1. CH$_{2}$ICHO* on Ru(0001): rev-vdW-DF2 (remark: some starts fell apart, so it may be short-lived) shortest bond from adsorbate O to surface Ru 2.19 Å, shortest bond from adsorbate C to surface Ru 2.12 Å, shortest bond from adsorbate I to surface Ru 2.67 Å, O-C bond length within the adsorbate 1.42 Å, longest C-H bond length within the adsorbate 1.11 Å, C-C bond length within the adsorbate 1.50 Å